DFT results

Crystal; Space group; Theory; Result
BaB6; Pm-3m; DFT (r2SCAN); "color coordinate L* 63; CIE a* 0.00; CIELAB yellow-blue coordinate b* 1; CIELAB chroma C* 1"
MgMnTiS4; Imma; DFT (r2SCAN); "elastic tensor component C44 37.9 GPa; elastic tensor component C55 36.7 GPa; elastic tensor component C66 10.1 GPa"
Ag₂InSe₃; Cc; r²SCAN+rVV10; "Ag 4d partial density of states at the Fermi level per eV per Ag atom 0.38; In 5s partial density of states at the Fermi level per eV per In atom 0.010; In 5p partial density of states at the Fermi level per eV per In atom 0.041; Se 4p partial density of states at the Fermi level per eV per Se atom 0.74"
K2MoBr4F2; Fmmm; r²SCAN+U+rVV10; "E_hull 27 meV/atom; ρ_calc 3.72 g/cc"
C₆H₆Cl₂CuN₄; P1̄; r²SCAN+rVV10 shifted to the HSE06 gap; "lowest photon energy with direct absorption coefficient α_dir ≥ 1 μm⁻¹ 3.37 eV; calculated absorption threshold measured from the band-gap energy 0.21 eV; lowest photon energy with direct absorption coefficient α_dir ≥ 10 μm⁻¹ 5.25 eV; absorption coefficient at 589 nm from direct transitions 0.00 per μm; ideal solar cell efficiency η (thickness L = 0.5 μm, direct absorption) 0.8 %"
BaLaAgSeS₂; Cmcm; r²SCAN+rVV10 shifted to the HSE06 gap; "n(0) 2.43; optical permittivity ε_opt 5.92; real refractive index (589 nm) 2.59; zero-frequency electronic birefringence Δn(0) 0.069; birefringence at 589 nm 0.083; lowest photon energy with direct absorption coefficient α_dir ≥ 1 μm⁻¹ 3.06 eV"
Fe₂AlGe; Fm3̄m; DFT (r2SCAN); "real part of the relative permittivity at 633 nm 8.4; Im(ε) at 633 nm 23"
Sc2ZrP2; P4/mbm; DFT (r2SCAN); "average Bader volume per Sc atom 11.3 Å³; average Bader volume per Zr atom 19.9 Å³; average Bader volume per P atom 24.2 Å³"
CsYZn₂Cl₈; R3̄; hybrid DFT (HSE06); "calculated direct gap Eg^dir 5.33 eV; calculated Eg^SOC 5.23 eV"
IrZn4; I4/m; DFT (r2SCAN); atomic volume 13.8 Å^3/atom
CuC₂S₂O₆F₆; P1̄; hybrid DFT (HSE06); calculated direct gap Eg^dir 4.11 eV
GaSnBiTe; R3m; r²SCAN+rVV10; "color coordinate L* 71; CIE a* 1; CIELAB yellow-blue coordinate b* -3; CIELAB chroma C* 3"